Within HSE06 hybrid DFT, Pb2Pa2O7 [Cmmm] (remark: without LO-TO splitting) is found to have a highest optical phonon frequency at Γ of 685 1/cm. zinc blende gallium mononitride was studied in r2SCAN meta-GGA, where its electronic dielectric permittivity εel (r2SCAN meta-GGA) equals 5.47. In the lab, it shows an electronic permittivity of 5.35 (zinc blende, single crystal, 300 K). the BaCu2As4(101) surface [Fddd, no. 70] was studied in r2SCAN meta-GGA, where its workfunction equals 4.23 eV. Within derived from AMSET without the carriers' screening of phonons (r2SCAN's bands fitted to HSE06's, with spin-orbit coupling), and from the phonons' Boltzmann equation (r2SCAN+rVV10), ordered InTe0.5Se0.5 [P-6m2, no. 187] is found to have a peak p-type ZT at 600 K with the lattice thermal conductivity scaled from 300 K of 0.158.